DFT results

Formula & Symmetry & Case & Functional & Result \\
\hline
monoclinic Ba$_{3}$Au$_{3}$Ag$_{2}$ & P2$_{1}$/m, no. 11 & point defect $\mathrm{In_{Ag}}$, site fraction 1/8 & MS-B86bl & DOS within ~0.4 eV of E$_{F}$ 0.504 states/eV per atom \\
In2Ga3AsSb4 & Imm2 & (010) surface, 6.6 Å film & HSE06 & E$_{vac}$ − E$_{CBM}$ 4.4 eV \\